First-principles data

At the DFT-LDA level, tetragonal MgZnCl₄ (#115) (uniaxial strain ε = +1% along [110]) shows an E(ε) − E(0) of 0.079 meV per atom and a longitudinal stress in uniaxial tension (+) or compression (−) of 0.115 GPa.
At the PET-OMAD-S+D3(BJ) (machine-learned potential) level, hexagonal tungsten(IV) sulfide (#194) ((0001)-plane biaxial strain: +1.6%, cell clamped out of plane) shows an E(ε) − E(0) of 8.436 meV per atom and a mean biaxial stress (tension positive) of 4.944 GPa.
According to MACE-MPA-0 (machine-learned potential), Sr2HfTiO6 (I4/m) (+1% uniaxial strain along [110]) has an E(ε) − E(0) of 0.959 meV per atom and a longitudinal stress in uniaxial tension (+) or compression (−) of 2.325 GPa.
At the DFT-LDA level, H4SnN2F2 (C2/m) (+2.25% shear strain between [001] and [010]) shows an E(ε) − E(0) of -0.038 meV per atom and a shearing stress of -0.049 GPa.
At the SevenNet-0 (machine-learned potential) level, TiMo2NiSi4 (Pm) (-3% uniaxial strain along [100]) (remark: doubtful: it relaxed to a cell whose proportions differ from the given one's by over 8%) shows an E(ε) − E(0) of 4.751 meV per atom and a longitudinal stress in uniaxial tension (+) or compression (−) of -3.657 GPa.
At the PET-OMat-S (machine-learned potential) level, MnP-type iron(III) phosphide (under biaxial strain of +1% in the (001) plane) (remark: not the ground state) shows an E(ε) − E(0) of 2.738 meV per atom and a mean biaxial stress (tension positive) of 3.753 GPa.
At the MACE-MPA-0 (machine-learned potential) level, orthorhombic Ta₂AsP (#44) (uniaxial strain ε = -0.5% along [010]) shows an E(ε) − E(0) of 0.353 meV per atom and a longitudinal stress in uniaxial tension (+) or compression (−) of -1.371 GPa.
According to MACE-MPA-0 (machine-learned potential), ScGaN2 (R-3m) (-1.5% uniaxial strain along [0001]) has an E(ε) − E(0) of 2.662 meV per atom and a longitudinal stress in uniaxial tension (+) or compression (−) of -5.407 GPa.
At the PET-OMat-S+D3(BJ) (machine-learned potential) level, monoclinic SnGe₃O₈ (#12) (uniaxial strain ε = +1% along [001]) shows an E(ε) − E(0) of 0.619 meV per atom and a longitudinal stress in uniaxial tension (+) or compression (−) of 1.892 GPa.
At the DFT (PBE) level, Zn2HfSnO6 (R3) (+1% biaxial strain in the (0001) plane) shows an E(ε) − E(0) of 2.392 meV per atom and a mean biaxial stress (tension positive) of 3.180 GPa.
At the PET-OMat-S (machine-learned potential) level, Ag6TeSe5 (P3m1) (+0.75% uniaxial strain along [0001]) shows an E(ε) − E(0) of 0.298 meV per atom and a longitudinal stress in uniaxial tension (+) or compression (−) of 0.476 GPa.
At the DFT (PBEsol) level, monoclinic NbVO₅ (#8) (under biaxial strain of -3.6% in the (001) plane) shows an E(ε) − E(0) of 34.18 meV per atom and a mean biaxial stress (tension positive) of -10.72 GPa.
At the PET-OMat-S (machine-learned potential) level, BaSrHf2O6 (P4/mmm) (+1% biaxial strain in the (100) plane) shows an E(ε) − E(0) of 3.165 meV per atom and a mean biaxial stress (tension positive) of 3.409 GPa.
According to PET-OMat-S (machine-learned potential), tetragonal CeAlSn (#109) (under biaxial strain of -1.6% in the (001) plane) has an E(ε) − E(0) of 2.678 meV per atom and a mean biaxial stress (tension positive) of -1.101 GPa.
According to PET-OMat-S (machine-learned potential), SrCuNiAs2 (I-4m2) (+1.5% biaxial strain in the (110) plane) has an E(ε) − E(0) of 2.467 meV per atom and a mean biaxial stress (tension positive) of 1.387 GPa.
According to DFT (r2SCAN), hcp elemental thallium (under biaxial strain of +1% in the (0001) plane) (remark: doubtful) has an E(ε) − E(0) of 0.719 meV per atom.
At the DFT (PBEsol) level, Na3As-type trirubidium antimonide (under biaxial strain of -2.4% in the (0001) plane) shows an E(ε) − E(0) of 5.590 meV per atom and a mean biaxial stress (tension positive) of -0.803 GPa.
According to PW91, tetragonal SnPbGe₂ (#115) (under biaxial strain of -0.5% in the (110) plane) has an E(ε) − E(0) of 0.266 meV per atom and a mean biaxial stress (tension positive) of -0.301 GPa.
According to MEAM (force field), monoclinic Fe₇Co (#10) (under biaxial strain of +0.8% in the (100) plane) has an E(ε) − E(0) of 1.799 meV per atom and a mean biaxial stress (tension positive) of 3.045 GPa.
According to DFT (PBEsol), Ruddlesden-Popper Sr2ZrO4 (I4/mmm) (-4.5% biaxial strain in the (001) plane, other dimensions held) has an E(ε) − E(0) of 70.39 meV per atom and a mean biaxial stress (tension positive) of -18.38 GPa.
At the BLYP level, trigonal SrBi₂O₆ (#162) (uniaxial strain ε = -1.5% along [0001]) shows an E(ε) − E(0) of 0.789 meV per atom and a longitudinal stress in uniaxial tension (+) or compression (−) of -0.902 GPa.
According to PET-OMat-S (machine-learned potential), tetragonal Pt₅Rh₃ (#139) ((001)-plane biaxial strain: +1%, cell clamped out of plane) has an E(ε) − E(0) of 4.557 meV per atom and a mean biaxial stress (tension positive) of 4.751 GPa.
According to PET-OMat-S+D3(BJ) (machine-learned potential), orthorhombic Mo₂S₃Se (#44) (under biaxial strain of +3% in the (001) plane) has an E(ε) − E(0) of 11.99 meV per atom and a mean biaxial stress (tension positive) of 3.274 GPa.
At the MACE-MPA-0 (machine-learned potential) level, Pb2TiNbO6 (P4/mmm) (-0.75% biaxial strain in the (001) plane) shows an E(ε) − E(0) of 1.346 meV per atom and a mean biaxial stress (tension positive) of -2.192 GPa.
At the GFN1-xTB (tight binding) level, wurtzite gallium mononitride (#186) (under biaxial strain of -1.5% in the (11-20) plane) shows an E(ε) − E(0) of 3.732 meV per atom and a mean biaxial stress (tension positive) of -3.118 GPa.
At the SevenNet-l3i5 (machine-learned potential) level, Fe3Co3Pd2Ni4 (Cm) (+3.6% uniaxial strain along [100], other dimensions held) shows an E(ε) − E(0) of 12.17 meV per atom and a longitudinal stress in uniaxial tension (+) or compression (−) of 8.455 GPa.
According to SevenNet-l3i5 (machine-learned potential), rhombohedral Ge₁₃Si (#160) (under biaxial strain of -1.5% in the (10-10) plane) has an E(ε) − E(0) of 3.701 meV per atom and a mean biaxial stress (tension positive) of -1.718 GPa.
At the PET-OMat-S (machine-learned potential) level, sinoite (disilicon dinitride oxide) (uniaxial strain ε = -2.4% along [010]) shows an E(ε) − E(0) of 4.582 meV per atom and a longitudinal stress in uniaxial tension (+) or compression (−) of -5.253 GPa.
At the DFT (r2SCAN) level, rhombohedral ScTlSe₂ (#166) (uniaxial strain ε = -1.2% along [0001]) shows an E(ε) − E(0) of 0.892 meV per atom and a longitudinal stress in uniaxial tension (+) or compression (−) of -0.856 GPa.
According to DFT (PBEsol), triclinic Pd₃PtSe₄S₄ (#2) (under biaxial strain of +1.5% in the (001) plane) (remark: doubtful) has an E(ε) − E(0) of 2.797 meV per atom.
At the non-SCC DFTB (tight binding) level, w-boron nitride (under biaxial strain of +1.6% in the (10-10) plane) shows an E(ε) − E(0) of 6.933 meV per atom and a mean biaxial stress (tension positive) of 10.45 GPa.
At the PET-OMat-S (machine-learned potential) level, NbZr2O6 (P-3m1) (-1% biaxial strain in the (11-20) plane) shows an E(ε) − E(0) of 2.796 meV per atom and a mean biaxial stress (tension positive) of -4.115 GPa.